compound; symmetry; case; method; result
NbW2VC4; Cmm2; -; PET-OMat-S (machine-learned potential); ΔHf -0.2 eV atom⁻¹
orthorhombic Al1 Bi1 O4; Cmmm; -; DFT-PBEsol; mean atomic volume 11 Å³ per atom
trigonal Ca2 F6 Mg1; P-31m; -; rMS-RPBEl; mean atomic volume 14 Å³ per atom
InGaAl2P4; Amm2; +1% biaxial strain in the (001) plane; DFT-HSE06; theoretical VBM–CBM gap 2.2 eV